{"compound": "MgV2Rh4Pd5", "space_group": "P4/mmm", "method": "DFT (r2SCAN)", "V/N [Å³/atom]": 14.2}
{"compound": "Mo3CoB3", "space_group": "Cmcm", "method": "DFT (r2SCAN)", "formation energy [eV atom⁻¹]": -0.48}
{"compound": "Cs10Fe2O3Te5", "space_group": "P-3m1", "method": "r²SCAN+rVV10", "magnetization M [μ_B/atom]": 0.00}
{"compound": "silver zinc iodide", "space_group": "I-4", "method": "DFT-PBE", "D_calc [g/cm³]": 4.99, "formation energy with respect to competing phases [meV/atom]": 3, "E_coh [eV atom⁻¹]": 2.05}
{"compound": "B3 beryllium telluride", "system": "start: r²SCAN", "method": "GW (G0W0@r²SCAN)", "theoretical band gap Eg [eV]": 3.26, "experiment": "band gap 2.8 eV"}
{"compound": "sodium bismuth disulfide", "space_group": "R-3m", "system": "treated as non-magnetic", "method": "DFT-PBE", "V/N [Å³/atom]": 24.5}
{"compound": "NaInSe2", "space_group": "R-3m", "method": "G0W0@r²SCAN", "minimum direct G0W0 band gap (r2SCAN starting point) [eV]": 2.46, "Eg,dir − Eg (G0W0 on r2SCAN) [eV]": 0.18}
{"compound": "Sr3CaS4", "space_group": "R-3m", "method": "DFT (r2SCAN)", "r2SCAN electronic dielectric constant": 4.38}
{"compound": "CaLaCdPb", "space_group": "F-43m", "method": "DFT (r2SCAN)", "V/N [Å³/atom]": 30.1}
{"compound": "NiMnO2(OH)2", "space_group": "Fdd2", "method": "DFT (r2SCAN)", "magnetization M [μ_B/atom]": 0.00}
{"compound": "CsNaFe2O4", "space_group": "P2_1", "system": "transition: Néel", "method": "r²SCAN fit to orders, mean field", "molecular-field Néel point (fit to ordered spin states) [K]": 1885}
{"compound": "sodium triborate", "space_group": "C2/c", "method": "r²SCAN+rVV10", "formation energy [eV atom⁻¹]": -2.57, "experiment": "Na2B6O10 (phase not stated): formation enthalpy -1101.4 kcal/mol, or -2.6534 eV/atom (298 K)"}
{"compound": "Zr4Ti2Zn9Al3", "space_group": "R-3m", "method": "DFT-PBE", "V/N [Å³/atom]": 16.5}
{"compound": "lithium tellurate", "space_group": "Cmmm", "method": "r²SCAN+rVV10", "magnetization M [μ_B/atom]": 0.00}
{"compound": "RbY2F7", "space_group": "Cmmm", "method": "DFT (r2SCAN)", "theoretical minimum direct band gap [eV]": 7.47}
{"compound": "TaW4B3", "space_group": "I4/mcm", "system": "no spin", "method": "DFT (r2SCAN)", "formation energy [eV atom⁻¹]": -0.33}
{"compound": "UPtIn", "space_group": "P-62m", "method": "DFT (r2SCAN)", "formation energy [eV atom⁻¹]": -0.75}
{"compound": "KCrCl2", "space_group": "I4/mcm", "method": "r²SCAN+U", "D_calc [g/cm³]": 2.77}
{"compound": "BaGe2As2", "space_group": "P4_2mc", "method": "r²SCAN+rVV10", "D_calc [g/cm³]": 5.43, "formation energy with respect to competing phases [meV/atom]": -18, "E_coh [eV atom⁻¹]": 3.93, "experiment": "density 5.37 g/cm³ (single crystal, measured density)"}
{"compound": "Tl2OCl3", "space_group": "P-3m1", "method": "vdW-DF3-opt2", "D_calc [g/cm³]": 6.05, "formation energy with respect to competing phases [meV/atom]": 168, "density of states at the Fermi level [per eV per atom]": 0.33}
{"compound": "Fe3Pt", "space_group": "Fm-3m", "method": "DFT (r2SCAN)", "theoretical band gap Eg [eV]": 0.00}
{"compound": "Re4CoAl4", "space_group": "I4mm", "method": "DFT (r2SCAN)", "theoretical band gap Eg [eV]": 0.00}
{"compound": "CaBi2", "space_group": "Cmcm", "method": "DFT (r2SCAN)", "formation energy [eV atom⁻¹]": -0.62}
{"compound": "RbAg4As2", "space_group": "P6_3/mmc", "method": "r²SCAN+rVV10", "formation energy [eV atom⁻¹]": -0.13}
{"compound": "KMoSe2", "space_group": "Cmmm", "system": "treated as non-magnetic", "method": "DFT (r2SCAN)", "formation energy [eV atom⁻¹]": -0.82}
{"compound": "MgBe2Se3", "space_group": "Cc", "method": "DFT (r2SCAN)", "magnetization M [μ_B/atom]": 0.00}
{"compound": "Zn3TaO3F5", "space_group": "Pmm2", "method": "DFT (r2SCAN)", "V/N [Å³/atom]": 11.5}
{"compound": "NiGa5", "space_group": "I4/mcm", "method": "DFT (r2SCAN)", "V/N [Å³/atom]": 15.8}
{"compound": "Nb2AlN", "space_group": "P-3m1", "method": "DFT (r2SCAN)", "magnetization M [μ_B/atom]": 0.00}
{"compound": "rhodium(IV) oxide", "space_group": "Pa-3", "method": "DFT (r2SCAN)", "first-step weight loss due to O2 release [%]": 5.9}
{"compound": "SbAsP2Se6", "space_group": "Cm", "system": "treated as non-magnetic", "method": "vdW-DF-cx", "V/N [Å³/atom]": 23.4}
{"compound": "MnCoSn", "space_group": "Cmcm", "method": "DFT (r2SCAN)", "D_calc [g/cm³]": 8.36, "experiment": "MnCoSn (Ni2In type, P63/mmc): density 9.17 g/cm³ (295 K, X-ray density, X-ray powder diffraction)"}